Simulation summary

DFT-PBEsol predicts that trigonal Al3NbTi2 (P-3m1) has a DOS within ~0.2 eV of E_F of 0.641 states/eV per atom. DFT-r2SCAN gives the (001) surface of η-AuSn4 (Ccce) (13.1 Å film) a DOS within ~0.2 eV of E_F of 0.475 states/eV per atom. DFT-r2SCAN predicts that a film, in (001) orientation, of MoW (around 10 Å thick, {211} surface in the parent cubic setting, substitutional Ge on the outermost W sites) has a DOS within ~0.2 eV of E_F of 0.479 states/eV per atom. RPBE gives a (100)-oriented orthorhombic O4SnW surface (Cmmm) (film thickness 10.2 Å) a DOS within ~0.2 eV of E_F of 0.391 states/eV per atom. DFT-r2SCAN gives a (001)-oriented FeB-type SiTi surface (Pnma) (film thickness 7.4 Å) a DOS within ~0.2 eV of E_F of 0.941 states/eV per atom. DFT-PBE gives a (0001)-oriented hcp Ru surface (P63/mmc) (film thickness 12.7 Å) a DOS within ~0.2 eV of E_F of 0.979 states/eV per atom. DFT-PBE predicts that the (111) surface of fluorite-type LuH2 (Fm-3m) (8.7 Å film) has a DOS within ~0.2 eV of E_F of 0.140 states/eV per atom. RPBE gives a (100)-oriented β-Bi2Pd surface (film thickness 6.7 Å) a DOS within ~0.2 eV of E_F of 0.519 states/eV per atom. DFT-PBE gives a (11-20)-oriented hexagonal InS2Ta surface (P-6m2) (film thickness 4.9 Å) a DOS within ~0.2 eV of E_F of 0.464 states/eV per atom. DFT-PBE predicts that a (010)-oriented monoclinic CoFe2Ni surface (Cm) (film thickness 5.0 Å) has a DOS within ~0.2 eV of E_F of 1.101 states/eV per atom, a spin polarization P close to the Fermi level of -70.09 % and a largest atomic spin magnetic moment of 2.914 μ_B. DFT (LDA) predicts that the (100) surface of Nb2Mo3 (C2/m) (6.5 Å film) has a DOS within ~0.2 eV of E_F of 1.205 states/eV per atom. DFT-PBE gives a (010)-oriented orthorhombic CdCuGe surface (Ima2) (film thickness 12.7 Å) a DOS within ~0.2 eV of E_F of 0.417 states/eV per atom.